Computed values

With DFT-HSE06, we obtain for In(SeO3)(OH) (space group P-1) a heat of formation of -1.2 eV atom⁻¹. With DFT-r2SCAN, we obtain for Y2Ti2O5S2 (space group No. 139) a heat of formation of -3.2 eV atom⁻¹.